[DFT (r2SCAN)] Ba4 Ir1 O6 (space group R-3c), Sb-on-Ir substitution, 1 in 4 (remark: doubtful): substitution energy = -2.7 eV
[DFT (r2SCAN)] Au1 F5 Mg1 (space group P-1), neutral Mg self-interstitial, 28-atom cell: largest shift of a host atom = 1.928 Å
[DFT (LDA)] Ge1 Se2 Sn1, Br-on-Se substitution (next to 2 Ge and 1 Sn) in a sheet, 1 in 16 (remark: doubtful): work function = 4.0 eV
[DFT (PBEsol)] In8GaSn6 (space group R-3), (10-11) surface, 13.6 Å film: density of states within about 0.2 eV of the Fermi level = 0.449 states/eV per atom
[DSH] orthorhombic perovskite yttrium scandate, La-on-Y substitution, 1 in 8: calculated widest gap near the Fermi level = 7.700 eV, calculated gap between filled and empty levels = 7.700 eV; vs expt.: YScO3 (phase not stated): band gap 5.8 eV (film, co-sputtered on Ge)
[r2SCAN+D3(BJ)-ATM] S2 Te4 Zr3 (space group P3m1), Bi-on-Zr substitution (site 2 of 3), 1 in 12: density of states within about 0.4 eV of the Fermi level = 0.184 states/eV per atom
[HISS] Cd1 H3 I3 S1 (space group P1), free-standing 2D crystal, 4 layers: calculated band gap = 2.3 eV
[DFT (PBEsol)] ZnMn3O7 (space group R-3), Cd substituting for Zn, 1 in 4 (remark: not the ground state): net spin moment of the cell = 36 μB, largest spin moment on one atom = 2.534 μB
[DFT (r2SCAN)] Ba1 Ga3 Ni1 (space group I4mm), (100) slab, 8.8 Å film: surface energy = 0.8 J/m²
[DFT (r2SCAN)] Ag5 Au1 (space group P-62m): formation energy = 0.0 eV per atom
[hybrid DFT (HSE06)] La1 N1 O2 Ti1 (space group P1), As-on-O substitution (site 6 of 8), 12.5% As (remark: doubtful): calculated widest gap near the Fermi level = 0.729 eV, net spin moment of the cell = 0.500 μB, largest spin moment on one atom = 0.208 μB
[DFT (LDA)] MgY2Al (space group P4/mmm), Sn substituting for Al, 1 in 8: density of states within about 0.4 eV of the Fermi level = 0.708 states/eV per atom